the gas-phase reaction AlMe2Cl(PH3) → AlMe2Cl + PH3 was studied in PBE0-D3(BJ), where its Al-P bond distance to the departing ligand in the reactant complex equals 2.554 angstrom, its total WMBO to the leaving ligand equals 0.49, its relaxed force constant of the dissociating bond equals 52 N/m, its q_Bader(leaving ligand) in the reactant equals 0.03 e and its unrelaxed electronic dissociation energy equals 81 kJ/mol. Within PBE0-D3(BJ), the gas-phase reaction AlCl3(PMe3) → AlCl3 + PMe3 is found to have an Al-P bond distance to the departing ligand in the reactant complex of 2.398 angstrom, a total WMBO to the leaving ligand of 0.61, a relaxed force constant of the dissociating bond of 122 N/m, a q_Bader(leaving ligand) in the reactant of 0.09 e and an unrelaxed electronic dissociation energy of 225 kJ/mol.